Calculated properties

| compound | system | theory | remark | result |
|---|---|---|---|---|
| HF + SiH(GeH3)(SiH3)2 reaction yielding SiHF(GeH3)(SiH3) + SiH4 in water | undissociated molecules at 1 mol/L in pure water, no explicit solvent | ωB97M-V/SMD//B3LYP-D4 | checked against only a few measurements; the continuum hydrates HF too weakly | Gibbs free energy of reaction at 25 °C -94.2 kJ mol⁻¹; reaction electronic energy -85.6 kJ mol⁻¹ |
| the aqueous reaction Si(OCH3)3(CH2OC(O)(C(CH3)(=CH2))) + H2O → Si(OH)(OCH3)2(CH2OC(O)(C(CH3)(=CH2))) + CH3OH | undissociated molecules at 1 mol/L in pure water, no explicit solvent | LC-ωPBE-D3(BJ)/SMD//B3LYP-D4 | checked against only a few measurements | Gibbs free energy of reaction at 25 °C -13.7 kJ mol⁻¹ |
| HCl + SiF2(SiH3)2 reaction yielding SiF2Cl(SiH3) + SiH4 in water | undissociated molecules at 1 mol/L in pure water, no explicit solvent | LC-ωPBE-D3(BJ)/SMD//B3LYP-D4 | checked against only a few measurements | Gibbs free energy of reaction at 25 °C -102.3 kJ mol⁻¹ |
| HF + Ge(OH)(GeH3)(SiH3)2 reaction yielding GeF(OH)(GeH3)(SiH3) + SiH4 in water | undissociated molecules at 1 mol/L in pure water, no explicit solvent | DLPNO-CCSD(T)/CBS//B3LYP-D4 plus ωB97M-V/SMD solvation | checked against only a few measurements; the continuum hydrates HF too weakly | Gibbs free energy of reaction at 25 °C -48.9 kJ mol⁻¹ |
| the aqueous reaction Si(CH3)3(NHSi(OH)3) + H3PO4 → Si(CH3)3(NH2) + Si(OH)3(OP(O)(OH)2) | undissociated molecules at 1 mol/L in pure water, no explicit solvent | r2SCAN-D4/SMD//B3LYP-D4 | checked against only a few measurements | Gibbs free energy of reaction at 25 °C -29.9 kJ mol⁻¹ |
| HF + Si(OH)3(NHSiF3) reaction yielding SiF4 + Si(OH)3(NH2) in water | undissociated molecules at 1 mol/L in pure water, no explicit solvent | PBE0-D3(BJ)/SMD//B3LYP-D4 | checked against only a few measurements; the continuum hydrates HF too weakly | Gibbs free energy of reaction at 25 °C -40.6 kJ mol⁻¹ |
| the aqueous reaction H3PO4 + Zr(OH)3(OZrF3) → ZrF3(OP(O)(OH)2) + Zr(OH)4 | undissociated molecules at 1 mol/L in pure water, no explicit solvent | LC-ωPBE-D3(BJ)/SMD//B3LYP-D4 | checked against only a few measurements | Gibbs free energy of reaction at 25 °C -1.2 kJ mol⁻¹ |
| the aqueous reaction H2O2 + Si(GeH3)2(SiH3)(SiH2OH) → H2O + Si(GeH3)2(SiH3)(OSiH2OH) | undissociated molecules at 1 mol/L in pure water, no explicit solvent | PBE0-D3(BJ)/SMD//B3LYP-D4 | checked against only a few measurements | Gibbs free energy of reaction at 25 °C -474.4 kJ mol⁻¹ |
| Br2 + Si(OH)3(SiH3) reaction yielding SiBr(OH)3 + SiH3Br in water | undissociated molecules at 1 mol/L in pure water, no explicit solvent | r2SCAN-D4/SMD//B3LYP-D4 | checked against only a few measurements | Gibbs free energy of reaction at 25 °C -297.7 kJ mol⁻¹ |
| the aqueous reaction H2O + Si(SiH3)3(SiH2OH) → SiH2(OH)2 + SiH(SiH3)3 | undissociated molecules at 1 mol/L in pure water, no explicit solvent | r2SCAN-D4/SMD//B3LYP-D4 | checked against only a few measurements | Gibbs free energy of reaction at 25 °C -97.7 kJ mol⁻¹ |
| formation of GaF(OH)2(H2O) and Sn(OH)4 from HF and Sn(OH)3(OGa(OH)2(H2O)) in an aqueous medium | undissociated molecules at 1 mol/L in pure water, no explicit solvent | r2SCAN-D4/SMD//B3LYP-D4 | checked against only a few measurements; the continuum hydrates HF too weakly | Gibbs free energy of reaction at 25 °C -41.3 kJ mol⁻¹ |
| the aqueous reaction H2O2 + SiH3(GeH3) → H2O + SiH2(OH)(GeH3) | undissociated molecules at 1 mol/L in pure water, no explicit solvent | LC-ωPBE-D3(BJ)/SMD//B3LYP-D4 | checked against only a few measurements | Gibbs free energy of reaction at 25 °C -407.7 kJ mol⁻¹ |
| the aqueous reaction HF + Si(OH)(OSiH3)2(NHSiH3) → SiH3(NH2) + SiF(OH)(OSiH3)2 | undissociated molecules at 1 mol/L in pure water, no explicit solvent | ωB97M-V/SMD//B3LYP-D4 | checked against only a few measurements; the continuum hydrates HF too weakly | Gibbs free energy of reaction at 25 °C -66.9 kJ mol⁻¹; reaction electronic energy -57.8 kJ mol⁻¹ |
| the aqueous reaction CH3C(O)OOH + GeH(GeH3)2(SiH3) → CH3COOH + Ge(OH)(GeH3)2(SiH3) | undissociated molecules at 1 mol/L in pure water, no explicit solvent | LC-ωPBE-D3(BJ)/SMD//B3LYP-D4 | checked against only a few measurements | Gibbs free energy of reaction at 25 °C -350.1 kJ mol⁻¹ |
| H2O2 + Ga(OH)2(NH2)(H2O) reaction yielding Ga(OH)2(ONH2)(H2O) + H2O in water | undissociated molecules at 1 mol/L in pure water, no explicit solvent | PBE0-D3(BJ)/SMD//B3LYP-D4 | checked against only a few measurements | Gibbs free energy of reaction at 25 °C -77.9 kJ mol⁻¹ |
| HF + GeH2(OH)(SiH3) reaction yielding H2O + GeH2F(SiH3) in water | undissociated molecules at 1 mol/L in pure water, no explicit solvent | ωB97M-V/SMD//B3LYP-D4 | checked against only a few measurements; the continuum hydrates HF too weakly | Gibbs free energy of reaction at 25 °C -31.4 kJ mol⁻¹; reaction electronic energy -41.1 kJ mol⁻¹ |